## scandium indium sulfide ScInS2 (R-3m, rhombohedral), mobile holes (h⁺)
r²SCAN + SOC results
remark: The undoped crystal's own electrons and holes change the coefficient by 10 μV/K or more up to 10¹⁸ per cm³ at 600 K and up to 10¹⁹ at 900 K, and the second set's often at heavier doping and lower temperature too. Those values hang on the gap, and on giving electrons and holes the same relaxation time. r2SCAN usually makes a gap too narrow. HSE06 gives these bands a gap of 0.82 eV
Seebeck coefficient at 600 K (doping 1e+18 per cm³): 450 μV/K
Seebeck coefficient at 600 K (doping 1e+19 per cm³): 272 μV/K
Seebeck coefficient at 600 K (doping 1e+20 per cm³): 106 μV/K

## lanthanum vanadium oxide LaVO4 (P4/nbm, tetragonal), mobile holes (h⁺)
HSE06 + SOC results
Seebeck coefficient at 600 K (doping 1e+18 per cm³): 839 μV/K
Seebeck coefficient at 600 K (doping 1e+19 per cm³): 640 μV/K
Seebeck coefficient at 600 K (doping 1e+20 per cm³): 442 μV/K
Seebeck coefficient at 600 K (doping 1e+21 per cm³): 246 μV/K